clean β-Si3N4(0001) slab, Cl atom (bonded to Si of the surface; one of 2 alike) of reacted Cl2 (split into 2 × Cl (on Si)), adsorption density 0.67 nm⁻² / HSE06 ΔSCF on r²SCAN+rVV10 geometries (remark: not checked against measurements; the surface is metastable, as it has a lower form; other products may be lower) / Cl 2p3/2 BE shift (reference: Cl attached to Cl in Cl2 vapor) -3.15 eV
am-HfO2 with a surface F concentration of 6.7 at./nm², Cl atom (bonded to Al) of intact adsorbed AlCl3, adsorption density 0.84 nm⁻² / PBEsol ΔSCF on r²SCAN+rVV10 geometries (remark: not checked against measurements; one small patch, and a learned potential made the glass; the surface is metastable, as it has a lower form) / chemical shift ΔEb of the chlorine 2p3/2 binding energy relative to chlorine bonded to aluminum in AlCl3 vapour -0.88 eV
fluorinated monoclinic ZrO2(001), with 7.5 bridging F per nm², Cl atom (bonded to Zr of the surface) of reacted SiMe3Cl (split into C3H9Si (on O) and Cl (on Zr)), coverage 0.93 per nm² / PBEsol ΔSCF on r²SCAN+rVV10 geometries (remark: not checked against measurements; other products may be lower) / Cl 2p3/2 binding energy shift relative to Cl bonded to Si in gas-phase trimethylchlorosilane -1.83 eV
α-cristobalite SiO2(101) with 4.9 NH2 per nm², Cl atom (bonded to Hf; one of 4 alike) of intact adsorbed HfCl4, coverage 0.61 per nm² / r²SCAN ΔSCF on r²SCAN+rVV10 geometries (remark: not checked against measurements; one of several forms of this termination; the surface is metastable, as it has a lower form) / chemical shift ΔEb of the chlorine 2p3/2 binding energy relative to chlorine bonded to hafnium in HfCl4 vapour -3.06 eV / initial-state component of the Cl 2p3/2 binding energy shift with respect to Cl bound to Hf in gaseous HfCl4 -2.22 eV / core-hole screening part of the Cl 2p3/2 CLS relative to Cl bonded to Hf in an isolated HfCl4 molecule -0.84 eV